First-principles data

crystal & space group & system & theory & remark & result \\
\hline
Ag3 Au1 La3 & Imm2, #44 & (0 1 0) surface, film thickness 9.4 Å & HSE06 & - & calculated band gap E$_g$ 0.0 eV \\
zircon-type scandium arsenate & I4$_1$/amd, #141 & (1 1 0) surface, film thickness 4.8 Å & r2SCAN & - & average nearest-neighbor distance ⟨d$_{NN}$⟩ 1.769 angstrom; separation of the film's two opposite outermost atomic planes 4.335 angstrom; shortest nearest-neighbor distance 1.693 angstrom \\
Al1 As2 Ga3 P2 & Fmm2, #42 & point defect Sn$_{\mathrm{P}}$, site fraction 1/8 & r2SCAN & - & a-axis lattice constant 7.941 angstrom; b 7.892 angstrom; unit cell dimension c 11.25 angstrom; average nearest-neighbor distance at the 4-coordinate dopant site 2.581 angstrom; change in average atomic volume 2.402 % \\
Mg1 Pt7 & Fm-3m, #225 & point defect Fe$_{\mathrm{Pt}}$ (next to 12 Pt), x_Fe = 14.3% & PBEsol & - & DOS within ~0.4 eV of E$_F$ 0.850 states/eV per atom; spin polarization around the Fermi energy -11.98 %; net spin magnetic moment per cell 4.104 Bohr magnetons; largest atomic spin magnetic moment 3.193 Bohr magnetons \\
O1 Sc4 Zr1 & P-1, #2 & point defect Vac$_{\mathrm{Sc}}^{×}$ (14-fold site), 36-atom host supercell & r2SCAN & - & DOS within ~0.4 eV of E$_F$ 1.060 states/eV per atom \\
Au1 Cu1 Mg4 & I422, #97 & point defect Au$_{\mathrm{Mg}}^{×}$, 48-atom supercell, elemental reference states & r2SCAN+SOC & doubtful: it includes the strain energy of another functional's geometry & defect formation energy -0.2 eV \\
double perovskite CaHe$_2$ZrF$_6$ & - & (1 1 0) surface, film thickness 9.0 Å & HSE12 & - & calculated minimum direct band gap 7.878 eV \\
Au1 Co4 Zr1 & F-43m, #216 & point defect Al$_{\mathrm{Co}}$, site fraction 1/16 & r2SCAN+rVV10 & - & substitutional energy -0.8 eV \\
cubic magnesium silicide & - & (3 1 1) surface, film thickness 5.7 Å & PBEsol & - & work function φ 4.3 eV \\
Co & Fm-3m & (111) surface, 8.0 Å film & LDA & - & DOS within ~0.2 eV of E$_F$ 0.838 states/eV per atom; spin polarization around the Fermi energy -59.68 %; largest atomic spin magnetic moment 1.690 Bohr magnetons; m$_L$ (most magnetic element) 0.053 Bohr magnetons \\
Al2 Ge1 Sn1 Sr3 & Imm2, #44 & (1 0 0) surface, film thickness 4.3 Å & r2SCAN+D3(BJ)-ATM & - & work function φ 2.9 eV \\
sodium peroxide & P-6m2, #187 & - & OFR2 & - & calculated band gap E$_g$ 1.6 eV \\
Ag3 As2 Fr1 Rb2 & R-3m, #166 & point defect F$_{\mathrm{i}}^{×}$, 32-atom supercell, elemental reference states & HSE06 & doubtful: it includes the strain energy of another functional's geometry & defect formation energy -2.4 eV \\
Ge1 Se3 Ti1 & R-3, #148 & nanosheet, number of layers: 1 & rVV10 & - & formation enthalpy -0.6 eV per atom \\
Cu1 Ni1 Si1 Sr1 & P-6m2, #187 & point defect O$_{\mathrm{i}}^{×}$, 32-atom host supercell & MS-PBEl & - & DOS within ~0.4 eV of E$_F$ 0.430 states/eV per atom \\
Al3 Fe5 & Cmmm, #65 & - & PBEsol & - & DOS within ~0.4 eV of E$_F$ 1.042 states/eV per atom; spin polarization around the Fermi energy -14.95 %; largest atomic spin magnetic moment 2.007 Bohr magnetons; magnetocrystalline anisotropy K per atom (K > 0 for an easy axis) -0.015 meV/atom; uniaxial magnetocrystalline anisotropy constant K$_u$ (positive for easy axis) -0.211 MJ/m³; m$_L$ (most magnetic element) 0.026 Bohr magnetons \\